Simulation summary

C6H14N4O4S2 (P-1), at 0.5 GPa by PBE0-1/3 => computed band-gap energy 5.09 eV
KAu2AsO4 (I222) by MACE-MPA-0 (machine-learned potential) => enthalpy of formation -0.97 eV/atom